Simulation summary

Calculations on ordered CdSe0.4Te0.6 [R3m] with Stillinger-Weber (force field) (remark: without LO-TO splitting) yield a highest-frequency Γ mode without LO–TO splitting of 242 cm-1.
Calculations on Pt1 S4 Se2 Sn2 [P3m1] with r2SCAN+D3(BJ) yield a hole effective mass mh* harmonically averaged over directions of 1.248 m_e.
Calculations on As1 B5 N2 P2 [I-4m2] with BEEF-vdW yield an elastic stiffness coefficient c13 of 92.23 GPa, an elastic stiffness coefficient c33 of 419.4 GPa, an elastic stiffness coefficient c44 of 178.9 GPa, a Poisson's ratio from the Hill-averaged bulk and shear moduli of 0.153, an empirical Vickers hardness estimate of 26.00 GPa and a longitudinal acoustic velocity (polycrystalline average) of 10.63 km/s.
Calculations on NaPbSeI [R3m] with HSE06 yield a computed lowest direct bandgap of 2.777 eV.